DFT results

formula	symmetry	case	functional	result
Ti2SnN	No. 166	lattice parameters set to Ti2GeN values	rVV10	average DOS within approximately ±0.2 eV of the Fermi level 0.823 states/eV per atom; average Fermi velocity 3.381 10⁵ m/s
TaZr3Mo3Al	R3	-	HISS	average DOS within approximately ±0.2 eV of the Fermi level 0.693 states/eV per atom